Computed values

| Compound | Space group | Case | Functional | Calculated energy band gap [eV] |
|---|---|---|---|---|
| tetragonal Sr2HfNiO6 | P4/mmm | -2.25% biaxial (110) strain at constant perpendicular cell length | LDA | 0.0 |
| tetragonal NbV5C4 | P4/m | - | HSE06 | 0.0 |